First-principles data

At the rev-vdW-DF2 level, CH2NH2* → CH2* + NH2* on Co/Si-terminated CoSi2(110) shows a C-N bond length in the transition state (breaking bond) of 2.12 Å, an imaginary frequency of the transition state (magnitude, rigid slab) of 477 1/cm, a net QTAIM charge on the adsorbate in the transition state of -1.11 e and a ZPE difference between transition state and initial state of -0.13 eV.